Within PET-MAD-S 1.6 (machine-learned potential), sulfur at the nitrogen position (site 1 of 3) in N2 Sc1 Y1 in C2 (1 of 24 replaced) is found to have a ΔE_sub of -0.1 eV.